Calculated properties

Task: estimate the r²SCAN result for Sr₂C₃ in Fdd2.
Answer: position of the strongest infrared absorption band 1699 cm^-1, integrated intensity of the strongest infrared absorption band 2647 km/mol, total integrated IR intensity 6364 km/mol and highest polar longitudinal optical phonon frequency 1755 cm^-1

Q: What does HSE06 + SOC give for electrons as charge carriers in Ga₂TeSe₂ in Cc?
A: The S (600 K, doping 1e+18 cm⁻³) is -510 uV/K, the S (600 K, doping 1e+19 cm⁻³) is -321 uV/K, the S (600 K, doping 1e+20 cm⁻³) is -174 uV/K and the S (600 K, doping 1e+21 cm⁻³) is -102 uV/K.

Q: What does r2SCAN+U and HSE06 give for CrGeSbO₆ in P4₂nm?
A: The longitudinal e_max is 0.02 C m⁻², the highest longitudinal piezoelectric charge constant d is 0.1 pC/N, the max. piezo charge constant d (shear mode) is 0.2 pC/N, the hydrostatic charge coefficient d_h (absolute value) is 0.0 pC/N, the largest longitudinal piezoelectric voltage constant is 0.8 mV m/N and the (k_t²)_max is 0.0 %.

Q: What does r2SCAN+rVV10 give for Ba2SeS in Pmmn?
A: The rms displacement u_rms of Ba along [100] at T = 298 K is 0.099 Å, the b-axis RMS displacement of Ba at 298 K is 0.102 Å, the root-mean-square displacement of barium along the c axis at 298 K is 0.100 Å, the rms displacement u_rms of Se along [100] at T = 298 K is 0.105 Å, the b-axis RMS displacement of Se at 298 K is 0.102 Å and the root-mean-square displacement of selenium along the c axis at 298 K is 0.104 Å.

Task: estimate the r²SCAN result for Sc₂Al in P6₃/mmc.
Answer: mean on-site interatomic force constant (IFC) for Sc 89 N/m and mean on-site interatomic force constant (IFC) for Al 91 N/m

Task: estimate the r2SCAN + SOC result for electrons as charge carriers in BaYAuSe₃ in Cmcm.
Answer: S (300 K, doping 1e+18 cm⁻³) -512 uV/K, S (300 K, doping 1e+19 cm⁻³) -316 uV/K, S (300 K, doping 1e+20 cm⁻³) -140 uV/K and S (300 K, doping 1e+21 cm⁻³) -37 uV/K

Task: estimate the r²SCAN result for Ca2H3Br in P-3m1.
Answer: rms atomic displacement of calcium per Cartesian direction at 298 K 0.103 Å, rms atomic displacement of hydrogen per Cartesian direction at 298 K 0.172 Å and rms atomic displacement of bromine per Cartesian direction at 298 K 0.109 Å

Q: What does r²SCAN give for KCa(CO₃)F (potassium calcium carbonate fluoride) in P6̄m2?
A: The E_f is -2.62 eV/atom.